Crystal	Space group	System	Theory	Remark	Result	lab value
LaIr2Ga2	I4/mmm, no. 139	Pb_Ga defect, substituted fraction x = 1/10	r²SCAN	-	substitution energy 1.68 eV	-
ZrSn4S4Se6	P3m1	P substituting for Se (site 4 of 6), 1 in 18	r2SCAN+D3(BJ)-ATM	doubtful: the moment doesn't fit the electron count, so bands are partly filled on this k-mesh	calculated widest DOS gap near the Fermi level EF 0.490 eV; calculated HOMO-LUMO energy gap ΔEHL 0.000 eV	-
LiAgGa2S4	I-4, no. 82	-	GGA-PBEsol	-	B0 58 GPa	-
ZrGe2O6	P-31m, no. 162	(10-10) slab, 12.7-Å-thick slab	SevenNet-0 (machine-learned potential)	-	E_surf 1.42 J m⁻²	-
La3RhNi2Sn3	P-62m, no. 189	(10-10) slab, 12.8-Å-thick slab	BEEF-vdW	-	calculated band gap 0.00 eV	-
NaCl-type aluminum phosphide	-	-	HSE	-	calculated band gap 0.00 eV	AlP (F-43m): band gap = 2.4 eV (300 K)
RhNi3Se8	P-3m1, no. 164	Se_Ni^{0} defect, periodic cell with 36 atoms	rVV10	-	N(E) within ~0.4 eV of EF 0.476 states/eV per atom	-
Cs2KI3	P-3m1, no. 164	(10-10) slab, 13.6-Å-thick slab	HSE12	-	calculated band gap 4.25 eV	-
orthorhombic PtSi	Pnma	Zr substituting for Pt, 25% Zr	r2SCAN+SOC	-	N(E) within ~0.4 eV of EF 0.433 states/eV per atom	-
RbNaSe	P4/nmm, no. 129	(100) slab, 4.8-Å-thick slab	PBEsol+D3(BJ)	-	electron affinity (EA) 1.25 eV	-
FePt3	P4/mmm	Ti substituting for Pt (site 2 of 2), 1 in 24	GGA-PBEsol	-	N(E) within ~0.4 eV of EF 0.880 states/eV per atom; spin polarization ratio near the Fermi energy 0.94 %; net μ_spin per cell 0.600 μB; largest local spin magnetic moment μ_spin 3.262 μB	-
MnAu2Ag	I-4m2	(100) surface, 6.0 Å film	HSEsol	doubtful	spin polarization ratio near the Fermi energy -13.27 %	-